Q: What does DFT-r2SCAN give for an O atom (bonded to 2 In, 1 Ga and 1 Zn at 1.86 to 2.30 Å) in a-InGaZnO4 (low density, 5.53 g/cc) (defect-free, melt-quenched sample 2) (remark: such values missed their lab check; a learned potential made the glass)?
A: The nuclear quadrupole coupling constant C_Q of ¹⁷O is -0.87 MHz and the η (EFG) is 0.80.